Simulation summary

With DFT (r2SCAN), we obtain for orthorhombic RuCuAl (space group Cmcm, No. 63) a lowest zone-centre optic mode frequency (negative when imaginary) of -34.01 1/cm.

Calculations on rhombohedral La2Sc3In2N7 (space group R3m, No. 160) with hybrid DFT (HSE06) yield a calculated VBM–CBM gap of 1.34 eV.

With HSE06+D3(BJ), we obtain for triclinic Hf2TiSeS5 (space group P1, No. 1) a ΔE_mix vs. R-3 Hf2TiSe6 and R-3 Hf2TiS6 of 1.354 meV atom⁻¹.

With DFT (r2SCAN), we obtain for tetragonal CdZnSn2As4 (space group I-4, No. 82) (under 1.5 GPa) a lowest zone-centre optic mode frequency (negative when imaginary) of 51.29 1/cm.

With HISS, we obtain for hexagonal LuIr (space group P63/mmc, No. 194) (remark: doubtful: it relaxed to a cell whose proportions differ from the given one's by over 8%) a density of states within about 0.2 eV of the Fermi energy of 0.374 states/eV per atom and a mean Fermi velocity ⟨v_F⟩ of 4.382 10⁵ m/s.

With DFT (r2SCAN), we obtain for cubic Ba4PoTe3 (space group Pm-3m, No. 221) (remark: without LO-TO splitting) a top zone-centre optical mode of 97 1/cm.

With DFT-PBEsol, we obtain for Y3PtNi2 (space group P4/mmm) a volume of 19.3 A^3/atom.

Calculations on trigonal AgInRuH6 (space group P312, No. 149) with hybrid DFT (HSE06) yield a lowest zone-centre optic mode frequency (negative when imaginary) of 49.26 1/cm.